| Compound | Space group | Case | Method | Volume [Å³/atom] |
|---|---|---|---|---|
| tetragonal InAlP2 | P-4m2 | - | AM05 | 23.2 |
| GeSi3 | P3m1 | -2% biaxial strain in the (0001) plane | PBEsol | 19.9 |